transition-state theory on rev-vdW-DF2//r²SCAN+rVV10 (no better than guessing on published processes) gives the initial uptake of (ethylcyclopentadienyl)(pyrrolyl)ruthenium after the inhibitor (dimethylamino)trimethylsilane (100 Pa; a layer with a one-molecule gap in each cell wherever it stays, which leaves SiOCH with none) on bare Ru(0001) versus methylated amorphous SiO2 (a model of SiOCH), with 2.8 Si-CH3 and 1.4 OH per nm² (precursor at 10 Pa) (remark: this method missed its lab check on sticking probabilities; first steps on ideal surfaces, not a film's selectivity; one patch of a glass that a learned potential made; the slab may have a lower form; this approach missed its lab check on selectivity; uptake on Ru(0001) may be too high) a log10 uptake rate on Ru(0001) minus log10 uptake rate on SiOCH at 150 °C of 12.8 and a log10 uptake rate on Ru(0001) minus log10 uptake rate on SiOCH at 250 °C of 10.5.